Simulation summary

MACE-MPA-0 (machine-learned potential) gives the neutral V_O defect (next to 3 Sn) in Mg₂Sn₃O₈ (magnesium tin oxide) in P6₃mc (26-atom supercell, referenced to the pure elements) a defect formation enthalpy ΔH_f of 4.31 eV.

SCAN gives the neutral V_Sn defect (site 2 of 3) in GeSiCSn in P3m1 (36-atom supercell, referenced to the pure elements) (remark: doubtful: it includes the strain energy of another functional's geometry) a defect formation enthalpy ΔH_f of -1.57 eV.

r2SCAN meta-GGA gives the neutral V_Te defect in defect chalcopyrite cadmium gallium telluride in I-4 (35-atom supercell, referenced to the pure elements) (remark: doubtful: it includes the strain energy of another functional's geometry) a defect formation enthalpy ΔH_f of 2.22 eV.

PET-OMAD-S (machine-learned potential) predicts that a neutral Cu-on-W antisite in WMoCuAl5 in P4/mmm (32-atom cell, from the pure elements) has a defect formation enthalpy ΔH_f of 0.21 eV.

PET-OMat-S (machine-learned potential) gives a neutral Si vacancy (next to 1 Ge and 3 Sn) in Si4Ge3Sn in P3m1 (32-atom cell, from the pure elements) a defect formation enthalpy ΔH_f of 1.01 eV.

PET-OMat-S (machine-learned potential) gives the neutral V_Si defect (next to 4 Ni) in CoNi₃Si₈ (cobalt nickel silicide) in Cmmm (24-atom supercell, referenced to the pure elements) a defect formation enthalpy ΔH_f of 1.35 eV.

DFT-LDA predicts that a neutral Ga vacancy (site 4 of 4) in Ga4Al2N5P in P3m1 (36-atom cell, from the pure elements) (remark: doubtful: it includes the strain energy of another functional's geometry) has a defect formation enthalpy ΔH_f of 5.57 eV.

PBE+D3(BJ) predicts that the neutral Oᵢ defect in copper(I) hydride in P6₃mc (48-atom supercell, Cu-rich conditions) (remark: doubtful: it includes the strain energy of another functional's geometry) has a defect formation enthalpy ΔH_f of -0.79 eV.

PET-OMat-S+D3(BJ) (machine-learned potential) gives the neutral V_P defect (site 3 of 3) in Ga₄Al₂N₃P₃ in P3m1 (36-atom supercell, referenced to the pure elements) a defect formation enthalpy ΔH_f of 1.09 eV.

AM05 predicts that the neutral Sn_S defect in a sheet of tin(IV) sulfide (36-atom supercell, Sn-rich conditions) has a defect formation enthalpy ΔH_f of 2.00 eV.

DFT (PBEsol) gives the neutral v_V defect in rhombohedral vanadium trioxide (40-atom supercell, O-rich conditions) a defect formation enthalpy ΔH_f of -3.69 eV.

PET-OMat-S (machine-learned potential) gives the neutral V_Se defect in Zn₂SSe in C222 (biaxial ε_∥ = +0.75% in (110) ({100} in cubic indices), 32 atoms/cell, μ_i from the pure elements) a defect formation enthalpy ΔH_f of 3.34 eV.

DFT (PBEsol) gives the neutral V_Se defect (site 2 of 5) in TeSe₅ in P1 (30-atom supercell, Te-rich conditions) a defect formation enthalpy ΔH_f of 0.92 eV.

r²SCAN+D3(BJ) predicts that the neutral V_Al defect (site 2 of 3) in ScAl₃O₆ (scandium aluminum oxide) in Cm (30-atom supercell, referenced to the pure elements) (remark: doubtful: it includes the strain energy of another functional's geometry) has a defect formation enthalpy ΔH_f of 12.21 eV.

AM05 predicts that the neutral Biᵢ defect in zinc-blende gallium bismuthide (32-atom supercell, Ga-rich conditions) (remark: doubtful: it includes the strain energy of another functional's geometry) has a defect formation enthalpy ΔH_f of 1.87 eV.

MACE-MPA-0 (machine-learned potential) predicts that the neutral S_Cl defect in MnBiS₂Cl in C2/m (30-atom supercell, referenced to the pure elements) has a defect formation enthalpy ΔH_f of 1.32 eV.

r²SCAN+D3(BJ)-ATM predicts that a neutral O vacancy (site 2 of 3) in theta-Al2O3 in C2/m (30-atom cell, Al-rich) has a defect formation enthalpy ΔH_f of 1.34 eV.

r2SCAN meta-GGA predicts that the neutral V_C defect in TiHfCN in R-3m (32-atom supercell, referenced to the pure elements) (remark: doubtful: it includes the strain energy of another functional's geometry) has a defect formation enthalpy ΔH_f of 1.68 eV.

DFT (PBEsol) gives the neutral V_Ge defect (site 1 of 2) in Ge₅SiN₈ in I-4 (28-atom supercell, referenced to the pure elements) a defect formation enthalpy ΔH_f of 8.29 eV.

r2SCAN meta-GGA gives the neutral V_Mn defect in manganese monosulfide in R-3m (28-atom supercell, Mn-rich conditions) a defect formation enthalpy ΔH_f of 2.78 eV.

DFT (PBE) gives a neutral N interstitial in LiPt in Pm-3m (32-atom cell, Pt-rich) a defect formation enthalpy ΔH_f of 2.03 eV.

MACE-MPA-0+D3(BJ) (machine-learned potential) gives the neutral V_In defect in InGaO₃ (indium gallium oxide) in R3c (40-atom supercell, referenced to the pure elements) a defect formation enthalpy ΔH_f of 7.80 eV.

DFT (PBEsol) predicts that the neutral V_Ru defect in Ba₃CaRu₂O₉ (barium calcium ruthenium oxide) in P-3m1 (30-atom supercell, referenced to the pure elements) has a defect formation enthalpy ΔH_f of 7.74 eV.

MACE-MPA-0 (machine-learned potential) predicts that the neutral Alᵢ defect in wurtzite aluminum arsenide in P6₃mc (36-atom supercell, As-rich conditions) has a defect formation enthalpy ΔH_f of 2.67 eV.